DFT results

Task: estimate the HSE06 at r²SCAN's lattice result for substitutional palladium next to a hydrogen interstitial in diamond cubic elemental silicon (charge -1, C1 but nearly Cs symmetry, local vibrational mode: the only one, mainly a stretch of Pd-H) (remark: the structure may be metastable in r2SCAN; the ground state's spin is unsure).
Answer: harmonic wavenumber for a supercell of 64 lattice sites with single-k-point sampling 1879 cm^-1